pristine W(110), reaction [C5H7O2]* + Mo(MeCp)(CO)2(NO) → [C5H7O2]Mo(MeCp)(CO)(NO)* + CO (Mo(MeCp)(CO)2(NO) = dicarbonyl(methylcyclopentadienyl)(nitrosyl)molybdenum) at a full inhibitor layer of acetylacetone (enol) (bound by Hacac → C5H7O2* + ½ H2; 2.7 per nm²), supercell area of 1.48 nm²; r2SCAN+rVV10 (remark: not checked against measurements; a spectator ligand has slipped on or left its metal; an unconfirmed saddle); saddle-point energy relative to the isolated reactants 1.76 eV; Ea from the adsorbed state 2.39 eV
SiGe (F-43m) with P on 3.7% of the Si sites (8.7×10²⁰ cm⁻³), ordered alloy, periodic array of neutral dopants, at the undoped r2SCAN lattice, no spin-orbit coupling; HSE06 on r2SCAN geometries (remark: this method missed its lab check); theoretical doped-minus-undoped band gap difference using the host-like band edges -0.015 eV